Calculated properties

MgO₆Sn₂Zn (space group #146) by r²SCAN -> me* 0.27 mₑ
In₂SSn (space group #122) by PET-OMAD-S (machine-learned potential) -> second-order elastic constant C44 20.51 GPa, maximum zone-centre vibrational frequency of the computational cell 225.2 1/cm, VRH Poisson's ratio 0.349, longitudinal wave speed cL in a polycrystal 3.445 km s⁻¹, transverse elastic wave velocity in the polycrystal 1.658 km s⁻¹, Debye temperature ΘD from the average sound velocity 177.6 K